Computed values

The (11-20) surface of C40 TaSi2 (P6422) (7.9 Å film) was studied in r2SCAN, where its density of states within about 0.2 eV of the Fermi level equals 0.455 states/eV per atom.
Within HSE06, the (010) CaYO4 surface (Cm, No. 8) (film thickness 5.6 Å) is found to have a theoretical band gap of 0.0 eV.
Within rVV10, a neutral V_{Se} center (site 4 of 4) in HfPt4S2Se8 (P-3m1, No. 164) (45-atom simulation cell) is found to have a density of states within about 0.4 eV of the Fermi level of 0.230 states/eV per atom.
A neutral Au_{i} center in La2Au6Al (P-3m1, No. 164) (27-atom simulation cell) was studied in HSE06, where its density of states within about 0.4 eV of the Fermi level equals 0.406 states/eV per atom.